orthorhombic tridymite (SiO2) (space group C2221) was studied in DFT-LDA, where its average electron effective mass equals 0.66 m_0. Experiment gives SiO2 (amorphous) an electron mass of 0.5 m_e (film, tunnelling effective mass, thermally grown thin oxide, Fowler-Nordheim tunnelling).

K₂TaNbO₆ (potassium tantalum niobium oxide) (space group R3m) (biaxially strained by -0.75% in the (0001) plane) was studied in DFT (r2SCAN) (remark: doubtful), where its harmonic average of the effective mass of holes over crystal directions equals 1.434 m_0.

Within PBE+D3(BJ), TiWS₂Te₂ (space group P6̄m2) is found to have an E_form of -0.68 eV/atom.

Within DFT (PBE), In₇BP₆As₂ (space group Pm) is found to have a volume of 25.3 Å^3/atom.

Y6MoO12 (space group R-3) was studied in MACE-MPA-0 (machine-learned potential), where its softest optical mode frequency at q = 0 (negative if unstable) equals 98.12 1/cm.

Within TPSS, TiTaC₂ (titanium tantalum carbide) (space group C2/m) is found to have a D(E) averaged from about 0.2 eV below to about 0.2 eV above E_F of 0.290 states/eV per atom.

GeO2 (space group I41/amd) was studied in DFT (PBEsol), where its relative energy E_rel (reference: C2/c structure) equals -52.99 meV atom⁻¹.

HfNbCr2Mo4 (space group P4/mmm) (+2% uniaxial strain along [001]) was studied in PET-OMat-S (machine-learned potential), where its total energy per atom referenced to zero strain equals 4.534 meV atom⁻¹ and its axial stress under uniaxial loading (tensile positive) equals 4.600 GPa.

ordered IrSi₀.₂₅Ge₀.₇₅ (space group I4mm) was studied in DFT (PBE), where its volume equals 15.2 Å^3/atom.

Ce2SnPbO6 (space group R3) (+2% biaxial strain in the (0001) plane) was studied in DFT (PBEsol), where its volume equals 16.6 Å^3/atom.

Within DFT (r2SCAN), ZrWN (zirconium tungsten nitride) (space group Cm) is found to have an E_form of -0.85 eV/atom.

TiNbN₂ (titanium niobium nitride) (space group P4/mmm) was studied in PET-OMAD-S (machine-learned potential), where its relative energy E_rel (reference: C2/m structure) equals 15.26 meV atom⁻¹.

In5BN6 (space group P31m) was studied in PET-OMat-S (machine-learned potential), where its softest optical mode frequency at q = 0 (negative if unstable) equals 94.27 1/cm.

Within r2SCANh, Li₂Co₃NbO₈ (lithium cobalt niobium oxide) (space group R3̄m) (under uniaxial strain of -3% in the [11̄00] direction) is found to have a theoretical VBM–CBM gap of 2.78 eV.

Within revTPSS, V₂Si₃C₅ (space group P3m1) is found to have a D(E) averaged from about 0.2 eV below to about 0.2 eV above E_F of 0.388 states/eV per atom.

Ni₂Pt₂SiGe₃ (space group Pm) (biaxially strained by -1% in the (001) plane) was studied in DFT (PBEsol), where its D(E) averaged from about 0.2 eV below to about 0.2 eV above E_F equals 0.358 states/eV per atom, its total energy per atom referenced to zero strain equals 2.224 meV atom⁻¹ and its avg. in-plane stress (+ = tension) equals -2.416 GPa.

Lu₃Sc₅Se (lutetium scandium selenide) (space group P6̄2m) was studied in revPBE, where its D(E) averaged from about 0.2 eV below to about 0.2 eV above E_F equals 1.210 states/eV per atom.

AlSrS₂F (space group P4/mmm) was studied in PET-MAD-S 1.6 (machine-learned potential), where its elastic constant C44 equals 61.74 GPa.

intermetallic CuNi₃In₂ (space group P6̄m2) (biaxially strained by +1% in the (0001) plane) was studied in DFT (PBEsol), where its lattice parameter a equals 5.136 Å, its c-axis lattice parameter equals 4.093 Å, its calculated density equals 8.333 g/cm³, its average nearest-neighbor distance equals 2.497 Å, its minimum first-shell distance around In equals 2.567 Å and its maximum first-shell In–neighbour separation r_max equals 2.569 Å.

Within DFT (PBE), ordered PtGe₀.₃₇₅Si₀.₆₂₅ (space group Pm) is found to have a D(E) averaged from about 0.4 eV below to about 0.4 eV above E_F of 0.273 states/eV per atom.

Within r2SCAN+SOC, a two-dimensional crystal of ReWS₃Te (remark: doubtful) is found to have a work function φ of 4.39 eV.

CdTl₂GeTe₄ (space group I4̄2m) (under uniaxial strain of -2% in the [001] direction) was studied in DFT (PBE), where its total energy per atom referenced to zero strain equals 1.802 meV atom⁻¹ and its axial stress under uniaxial loading (tensile positive) equals -0.846 GPa.

2H-AlP was studied in DFT (PBEsol), where its VRH shear modulus G equals 43.93 GPa, its aggregate Young's modulus Y (VRH) equals 112.8 GPa, its elastic constant C11 equals 151.9 GPa, its elastic constant C12 equals 61.43 GPa and its elastic constant C13 equals 45.94 GPa.

Within SCAN, MnFePtAl (space group F-43m) is found to have a D(E) averaged from about 0.2 eV below to about 0.2 eV above E_F of 0.561 states/eV per atom, a Fermi-surface average of v_F of 1.760 10⁵ m/s, a DOS spin polarization near E_F of 87.67 % and a highest spin magnetic moment among all atomic sites of 3.168 Bohr magnetons.